Calculated properties

a-SiO₂ surface, OH coverage 4.1 nm⁻², etch step (*O)3Si(OH) + HF(g) + NH3(g) → (*O)3SiF + H2O(g) + NH3(g) (HF replacing OH, with NH3 as the proton's relay), site with one Si atom initially bonded to four O atoms (1.60, 1.63, 1.64, 1.64 Å), 1.45 nm² surface cell
functional: RPBE//r2SCAN+rVV10
remark: not checked against measurements; a proton is already shared or passed in the adsorbed state; one patch of a glass that a learned potential made; one site of one small amorphous model; the surface is metastable, as it has a lower form
co-adsorption energy of both molecules before reaction (negative if bound): -1.20 eV

hydroxylated tetragonal SrTiO₃(001) with SrO termination, carrying 3.3 OH in Sr–Sr bridge sites and 3.3 lattice OH per square nanometre, etch step *Ti + *OH + HF(g) + NH3(g) → *Ti-F + H2O(g) + NH3(g) (HF turning OH into H2O, with NH3 as the proton's relay, with its F going to Ti), simulation cell with a 1.21 nm² cross-section parallel to the surface
functional: RPBE//r2SCAN+rVV10
remark: not checked against measurements; the surface is metastable, as it has a lower form
co-adsorption energy of both molecules before reaction (negative if bound): -0.71 eV
reaction energy (from the separated reactants to the separated products): -0.11 eV
reaction energy (from the separated reactants to the separated products, at the best site found): -0.55 eV
reaction energy (from the separated reactants to the adsorbed products, before desorption): -0.77 eV

Si0.5Ge0.5(100), with OH on each dimer's Si and H on its Ge, on alternate sides of the row, etch step (*GeH)(*Si)2Si(OH) + H2O(g) + H2O(g) → (*Si)2Si(OH)2 + *GeH2 + H2O(g) (H2O breaking the Si-Ge dimer bond, with a second H2O as the proton's relay), at the Si that starts bonded to O at 1.66, Si at 2.35, Si at 2.36 and Ge at 2.47 Å, whose 2.47 Å bond breaks, 1.22 nm² cell
functional: RPBE//r2SCAN+rVV10
remark: not checked against measurements; one random arrangement of the alloy
co-adsorption energy of both molecules before reaction (negative if bound): -0.56 eV
reaction energy (from the separated reactants to the separated products): -0.36 eV
reaction energy (from the separated reactants to the adsorbed products, before desorption): -0.39 eV
desorption energy of the gaseous product: 0.03 eV

hydroxylated monoclinic ZrO2(001), with 7.5 bridging OH per nm², etch step *Zr + *OH + HF(g) + H2O(g) → *Zr-F + H2O(g) + H2O(g) (HF turning OH into H2O, with H2O as the proton's relay), 1.07 nm² cell
functional: rev-vdW-DF2//r2SCAN+rVV10
remark: not checked against measurements
co-adsorption energy of both molecules before reaction (negative if bound): -1.49 eV
reaction energy (from the separated reactants to the separated products): 0.05 eV
reaction energy (from the separated reactants to the separated products, at the best site found): -0.46 eV
reaction energy (from the separated reactants to the adsorbed products, before desorption): -1.21 eV

β-Si₃N₄(0001) with respective NH₂ and NH surface densities of 6.0 and 6.0 nm⁻², reaction N-Ti(NMe2)3* + NH3 + NH3 → N-Ti(NH2)(NMe2)2* + HNMe2 + NH3 (co-reactant's ligand exchange; following N-H* + Ti(NMe2)4 → N-Ti(NMe2)3* + HNMe2; the grafted Ti is bonded to one NH of the surface), calculated in a cell of 1.50 square nanometers
functional: HSE06-D3(BJ)//r2SCAN+rVV10 with a CCSD(T) cluster correction
remark: not checked against measurements
co-adsorption energy of both molecules before reaction (negative if bound): -0.68 eV
reaction energy (from the separated reactants to the separated products): 0.11 eV
reaction energy (from the separated reactants to the adsorbed products, before desorption): -0.30 eV
desorption energy of both gaseous products: 0.41 eV

H/4H-SiC(0001̄) at a coverage of one H on every surface C site, etch step (*Si)3CH + HF(g) + H2O(g) → (*Si)3CF + H2(g) + H2O(g) (HF replacing H, with H2O as the proton's relay), computational cell spanning 0.98 nm² in the surface plane
functional: r2SCAN+rVV10
remark: not checked against measurements; on the hexagonally stacked one of this polytype's two terraces
co-adsorption energy of both molecules before reaction (negative if bound): -0.74 eV
reaction energy (from the separated reactants to the separated products): 1.38 eV

amorphous Ta₂O₅ surface bearing 4.7 OH per square nanometer, etch step *Ta + *OH + HCl(g) + H2O(g) → *Ta-Cl + H2O(g) + H2O(g) (HCl turning OH into H2O, with H2O as the proton's relay), site Ta initially bonded to O at 1.90, 1.90, 1.90, 2.04, 2.09 and 2.10 Å, 1.27 nm² cell
functional: RPBE//r2SCAN+rVV10
remark: not checked against measurements; one patch of a glass that a learned potential made; the surface is metastable, as it has a lower form
co-adsorption energy of both molecules before reaction (negative if bound): -0.40 eV
reaction energy (from the separated reactants to the separated products): 0.81 eV
reaction energy (from the separated reactants to the separated products, at the best site found): -0.40 eV
reaction energy (from the separated reactants to the adsorbed products, before desorption): -0.05 eV